Formula & Symmetry & Case & Theory & Remark & Result \\
\hline
Ti8Mo2Os & C2/m & - & r2SCAN & - & quadrupole coupling size (Os) 172 MHz; highest NQR line (Os) 91.0 MHz \\
Li$_8$Ta$_2$O$_9$ & #2 & tantalum-on-lithium antisite defect, site 2i at 0.29 0.63 0.05 & r²SCAN with HSE06 band edges & further charges may be stable & zero phonon line (hole capture at charge +2) 3.70 eV; relaxation energy (hole capture at charge +2) 1.14 eV; mean phonon energy (hole capture at charge +2) 71 meV; lower bound on the Huang Rhys factor (hole capture at charge +2) 16.0; classical barrier to nonradiative capture (hole capture at charge +2) 1.43 eV; emission peak if radiative (hole capture at charge +2) 2.56 eV \\
Rb3LiCu2F9 & P-3m1 & - & r²SCAN shifted to the HSE06 gap & - & refractive index at 589 nm 1.43 \\
SrCa$_2$CrF$_8$ & #47 & - & r²SCAN + SOC & - & orbital moments (spins along b, Cr) -0.016 μB \\
FePt$_2$Au & #166 & - & r2SCAN & - & field gradient Vzz (Pt) 10.5 ×10²¹ V/m²; field gradient's asymmetry (Pt) 0.00; field gradient Vzz (Au) 4.71 ×10²¹ V/m²; field gradient's asymmetry (Au) 0.00 \\
MnFe4Al3 & P4/mmm & - & r²SCAN + SOC & - & magnetic anisotropy constant -1.10 MJ/m³; magnetic anisotropy energy -0.14 meV per magnetic atom \\
Pb$_3$Zn$_3$WO$_6$(PO$_4$)$_2$ & #150 & - & r2SCAN & - & rms displacement along one axis at 298 K (Pb) 0.118 Å; rms displacement along one axis at 298 K (Zn) 0.093 Å; rms displacement along one axis at 298 K (W) 0.085 Å; rms displacement along one axis at 298 K (P) 0.086 Å; rms displacement along one axis at 298 K (O) 0.120 Å \\
Sr$_3$MgGeN$_4$ & #52 & - & r2SCAN & - & hole polaron mass 2.8 m_e \\